First-principles data

Ni5RuWNb [No. 25] by MACE-MPA-0 (machine-learned potential) => min. optical phonon freq. at Γ (imag. as negative) 109.5 cm-1
C18H8N4O2 [No. 12] by rVV10 => min. optical phonon freq. at Γ (imag. as negative) 52.34 cm-1
ordered Sn0.25Ge0.5Si0.25O2 [No. 81] by MACE-MPA-0 (machine-learned potential) => min. optical phonon freq. at Γ (imag. as negative) 29.72 cm-1
ordered ZnSe0.125Te0.875 [No. 160] by MACE-MPA-0 (machine-learned potential) => min. optical phonon freq. at Γ (imag. as negative) 20.22 cm-1
SnLi2MgS4 [No. 111] by PET-OMAD-S (machine-learned potential) => min. optical phonon freq. at Γ (imag. as negative) 101.1 cm-1
Ni3PtFe2Re4 [No. 99] by MACE-MPA-0 (machine-learned potential) => min. optical phonon freq. at Γ (imag. as negative) 63.69 cm-1
Au2Pd9W [No. 139] by MACE-MPA-0 (machine-learned potential) => min. optical phonon freq. at Γ (imag. as negative) 52.37 cm-1
silica (SiO2) [No. 14], -2% (001) biaxial strain by r2SCAN (remark: doubtful) => min. optical phonon freq. at Γ (imag. as negative) 29.00 cm-1
MgCl2, sheet, +0.5% biaxial strain in its plane by PET-MAD-S 1.6 (machine-learned potential) => min. optical phonon freq. at Γ (imag. as negative) 153.5 cm-1
ordered Hf0.5Zr0.5Si [No. 123] by SevenNet-l3i5 (machine-learned potential) => min. optical phonon freq. at Γ (imag. as negative) 80.90 cm-1
Mg2PbGeO4 [Cm] by MACE-MPA-0 (machine-learned potential) (remark: doubtful: it relaxed to a cell whose proportions differ from the given one's by over 8%) => min. optical phonon freq. at Γ (imag. as negative) -148.5 cm-1
Cs2AgAuCl6 [I4/mmm] by PBEsol => min. optical phonon freq. at Γ (imag. as negative) 38.41 cm-1
AgCsO2 [No. 47] by MACE-MPA-0 (machine-learned potential) => min. optical phonon freq. at Γ (imag. as negative) 29.17 cm-1
Fe7PdPt4 [No. 2] by PET-OMat-S (machine-learned potential) => min. optical phonon freq. at Γ (imag. as negative) 77.34 cm-1
GaIn2Mg3Sr3 [No. 189] by PET-OMAD-S (machine-learned potential) => min. optical phonon freq. at Γ (imag. as negative) 60.98 cm-1
W5Ta4 [No. 164] by EAM (force field) => min. optical phonon freq. at Γ (imag. as negative) 88.63 cm-1
IrSn8 [P-62m] by PBEsol => min. optical phonon freq. at Γ (imag. as negative) 33.21 cm-1
In2Hg2MgSr [No. 164] by PET-OMat-S (machine-learned potential) => min. optical phonon freq. at Γ (imag. as negative) 28.81 cm-1
AlIrZrMg [No. 216] by LDA => min. optical phonon freq. at Γ (imag. as negative) 158.9 cm-1
CH3Cl [P21/c] by HSE06+D3(BJ) (remark: doubtful: the cells may differ in a second way, such as a distortion that only some of them made, so their differences needn't come from the stated change) => min. optical phonon freq. at Γ (imag. as negative) -69.29 cm-1
Ga3Y6O2 [No. 139] by SevenNet-l3i5 (machine-learned potential) => min. optical phonon freq. at Γ (imag. as negative) 43.59 cm-1
ordered In0.6Ga0.4N [No. 119] by SevenNet-l3i5 (machine-learned potential) => min. optical phonon freq. at Γ (imag. as negative) 80.74 cm-1
AlAu6Zr [No. 123] by PBEsol => min. optical phonon freq. at Γ (imag. as negative) 21.78 cm-1
KNa5As2 [Immm] by BEEF-vdW => min. optical phonon freq. at Γ (imag. as negative) 34.97 cm-1